| compound | space group | system | method | remark | result | lab value |
|---|---|---|---|---|---|---|
| Au1 Cu1 Sn2 | P-3m1 | -3% strain applied along the [1-100] axis | PET-MAD-S 1.6 (machine-learned potential) | - | energy relative to the unstrained cell 3.642 meV/atom; uniaxial stress, positive in tension -1.831 GPa | - |
| Al1 Ga1 In1 P3 | P3m1 | applied [1-100]–[0001] shear of +1.2% | GGA-PBE | - | mean distance to the nearest neighbour 2.406 Å; shortest distance from P to its first shell of neighbours 2.374 Å; longest distance from P to its first shell of neighbours 2.577 Å | - |
| La2ScInO6 | P21/c | -1.2% biaxial strain in the (001) plane | vdW-DF-C09 | - | mean electron mass 0.88 electron masses | - |
| Ge2 Sc2 Te5 | P-3m1 | - | rev-vdW-DF2 | - | volume 28.5 Å³ per atom | - |
| Al2Cu | I4/mmm | - | GGA-PBE | - | density of states within about 0.2 eV of the Fermi level 0.365 states/eV per atom | - |
| ordered Sn0.5Ge0.5Te | R-3m | - | DFT-LDA | - | theoretical band gap 0.21 eV | - |
| Bi1 Te2 Y1 | P3m1 | applied [1-100]–[0001] shear of +1.8% | PBE+D3(BJ) | doubtful | density of states within about 0.4 eV of the Fermi level 0.492 states/eV per atom | - |
| CuInI4 | P2/m | - | PBE+D3(BJ) | - | bulk modulus 21 GPa | - |
| Hg3 S3 Se2 Zn2 | Cm | - | PET-OMat-S (machine-learned potential) | without LO-TO splitting | top optical phonon 289 cm⁻¹ | - |
| NaCl-type YSe | - | - | LAK | - | energy of formation -1.84 eV per atom | - |
| N2 O1 Ti2 | Cmc21 | - | r2SCAN meta-GGA | doubtful | hole mass (harmonic mean over directions) 1.820 m_e | - |
| C1 Hf1 N2 Ti2 | P3m1 | under biaxial strain of +1% in the (0001) plane | GGA-PBE | - | volume 10.8 Å³ per atom | - |
| gamma-Ge3N4 | Fd-3m | - | GGA-PBEsol | - | energy of formation -0.14 eV per atom | Ge3N4 (phase not stated): formation enthalpy = -67 kJ/mol (298 K) |
| Cd1 Se1 Sn1 Te1 | P3m1 | - | GGA-PBEsol | - | density 5.593 g/cm³; mean distance to the nearest neighbour 2.767 Å; lattice constant a 4.869 Å; lattice constant c 6.329 Å; mean distance from the Sn site to its 4 nearest neighbours 2.862 Å | - |
| Al2 As2 In1 P1 | P3m1 | - | PET-OMAD-S (machine-learned potential) | - | volume 23.7 Å³ per atom | - |
| ordered Ga0.5Al0.5N | Pm | - | revPBE+D3(BJ) | - | theoretical smallest direct gap 3.064 eV | - |
| SnGeO4 | Cmmm | +1.5% shear strain between [100] and [001] | MACE-MPA-0 (machine-learned potential) | without LO-TO splitting | top optical phonon 733 cm⁻¹ | - |
| As4 Cl3 P3 | Pc | under biaxial strain of +2.25% in the (001) plane | HSE06@PBE | - | theoretical smallest direct gap 1.196 eV | - |
| Mg3 P2 | P-3m1 | - | mBJ | - | hole mass (harmonic mean over directions) 0.407 m_e | - |
| antifluorite Rb2O | - | - | GGA-PBEsol | - | lowest optical phonon at the zone centre (negative if imaginary) 106.7 cm⁻¹; mean electronic relative permittivity 3.578; long-wavelength refractive index (mean over directions) 1.892; birefringence (extraordinary less ordinary index) 0.000 | - |
| Hg1 S1 Te1 Zn1 | Pmm2 | under biaxial strain of -0.8% in the (001) plane | GGA-PBE | - | lowest optical phonon at the zone centre (negative if imaginary) 29.76 cm⁻¹ | - |
| F6 K1 Tl2 V1 | Fm-3m | - | RPBE | - | density of states within about 0.2 eV of the Fermi level 0.750 states/eV per atom; spin polarisation near the Fermi level 100 %; largest spin moment on one atom 1.857 μB | - |
| Ti2MnCN2 | P3m1 | - | MACE-MPA-0 (machine-learned potential) | - | volume 9.2 Å³ per atom | - |
| O8 Sc1 Ta2 Y1 | P2 | - | GGA-PBEsol | doubtful | mean electron mass 1.75 electron masses | - |